DFT results

Crystal	Symmetry	Functional	Mean distance from the Zn site to its 5 nearest neighbours [Å]
ZnHfSiO₅	#15	r²SCAN	2.181